First-principles data

Calculations on a surface Hf atom (bonded to 5 O and N, and to N of the adsorbate; 1.1 Å below the adsorbate-free surface's top heavy atom) beside the adsorbed product of the step N-H* + Hf(NMe2)4 → N-Hf(NMe2)3* + HNMe2 on aminated monoclinic HfO2(001), with 3.8 bridging NH2 and 3.8 bridging OH per nm² (coverage 0.95 per nm²) with r2SCAN+rVV10 (remark: the surface is metastable, as it has a lower form; the product may have lower forms) yield a shortest Hf–O bond of 1.98 Å, a largest bond length d(Hf–O) of 2.29 Å, a Hf–N bond length of 2.20 Å and a bond length between surface Hf and adsorbate N of 2.50 Å.